Computed values

With HSE06 hybrid DFT, we obtain for paraelectric SrBi2Ta2O9 (space group I4/mmm) a computed band gap of 3.59 eV. As measured, SrBi2Ta2O9 (Cmc21) has a band gap of 3.94 eV (photoconductivity).
Calculations on Sc2CuAl3 (space group R-3m) with r2SCAN meta-GGA yield an imaginary part of the interband dielectric function at 3 eV of 11 and an imaginary part of the interband dielectric function at 5 eV of 13.
Calculations on Sc2Fe3Ga4 (space group Fmmm) with r2SCAN meta-GGA yield a ΔE_f of -0.37 eV atom⁻¹.
With r2SCAN meta-GGA, we obtain for CaMg9Zn2 (space group I4_1/amd) a real part of the dielectric constant at a wavelength of 633 nm of -26 and an Im(ε) at 633 nm of 19.
With r2SCAN meta-GGA, we obtain for Y4Ru2Pt (space group R-3m) a ΔE_f of -0.56 eV atom⁻¹.
With r2SCAN+rVV10, we obtain for NiFeTe (space group P-3m1) an incompressibility of 55 GPa.
Calculations on BaEuAg2 (space group Pmn2_1) with r2SCAN meta-GGA yield a net magnetization of 1.85 Bohr magnetons per atom.
With r2SCAN meta-GGA, we obtain for Y3NiGa5 (space group P-62m) a V/N of 19.1 Å³ per atom.